DFT results

Q: What does HSE06 hybrid DFT give for the Mg_Ga–F_N center in gallium nitride (lowest-energy configuration for each charge state) (remark: a charge isn't stable at this strain; not checked against measurements)?
A: The (+1/-1) charge transition level above the VBM at +2% biaxial strain in the (001) plane is 3.037 eV.